Calculated properties

crystal	space group	system	method	surface formation energy [J/m²]
Mn2Cu	Immm	(015) surface	r2SCAN	1.9